First-principles data

Formula, Space group, Functional, High-frequency relative permittivity, Refr. index, Birefringence, Reflectivity below the band gap, Electronic polarizability [Å³ per formula unit]
Hf1 N2 Zn1, "P3m1, no. 156", HSE, 6.82, 2.61, 0.233, 0.199, 7.59